moganite (silicon dioxide), -1.5% biaxial strain in the (100) plane by PBEsol -> energy relative to the unstrained cell 0.880 meV/atom, mean in-plane stress, positive in tension -0.753 GPa